DFT results

Task: estimate the PBEsol result for Ni<sub>7</sub>LuCa<sub>2</sub>P<sub>3</sub> (space group I-4m2).
Answer: mass per unit volume 6.818 g/cm^3, mean nearest-neighbour (NN) spacing 2.384 Å, length of lattice vector a 3.848 Å, length of lattice vector c 24.97 Å and first-shell ⟨d⟩ at the Ni site 2.437 Å

Q: What does r²SCAN give for alpha-Ti (space group P63/mmc)?
A: The mass per unit volume is 4.592 g/cm^3, the mean nearest-neighbour (NN) spacing is 2.871 Å, the length of lattice vector a is 2.937 Å, the length of lattice vector c is 4.635 Å and the ⟨d⟩ from the Ti site to its 12 NNs is 2.904 Å.
Experiment gives it a density of 4.5 g/cm³ (298 K) and a = 2.95, c = 4.683 Å (α, hcp, commercially pure).